- Ba6ZnIn3Ge4 (space group C2): hybrid DFT (HSE06) (remark: doubtful: it includes the strain energy of another functional's geometry) Ba3Zn2Ge2–Ba3In2Ge2 mixing energy (Immm endmembers as reference) -2.291 meV per atom